{"compound": "Lu2Sc6SbAs7", "space_group": "#44", "system": "uniaxial [010] strain of +2%, laterally clamped", "method": "SG4", "strain energy [meV atom⁻¹]": 4.510, "longitudinal stress in uniaxial tension (+) or compression (−) [GPa]": 3.562}
{"compound": "Mn5Te4", "space_group": "#87", "method": "MACE-MPA-0 (machine-learned potential)", "lowest zone-center optical phonon frequency (negative if imaginary) [cm⁻¹]": 63.47}
{"compound": "NbWTa2Te8", "space_group": "#25", "method": "rev-vdW-DF2", "volume per atom [A^3/atom]": 26}
{"compound": "In4GaN5", "space_group": "I4/m", "system": "+1.6% uniaxial strain along [100]", "method": "DFT-r2SCAN", "strain energy [meV atom⁻¹]": 2.043, "longitudinal stress in uniaxial tension (+) or compression (−) [GPa]": 3.501}
{"compound": "C5H5BrClN", "space_group": "#29", "method": "PBEsol+D3", "calculated E_g (direct) [eV]": 2.619}
{"compound": "CaAl2SnO6", "space_group": "#164", "method": "r2SCAN+D3(BJ)", "compression modulus [GPa]": 179}
{"compound": "CuFePb", "space_group": "#129", "method": "DFT-PBEsol", "remark": "doubtful", "E_MCA (positive: easy axis, negative: easy plane) [meV atom⁻¹]": -0.046, "magnetocrystalline anisotropy energy density (positive for an easy axis) [MJ/m³]": -0.460}
{"compound": "CTe2", "space_group": "#60", "method": "HSE06+D3(BJ)", "calculated E_g (direct) [eV]": 1.430}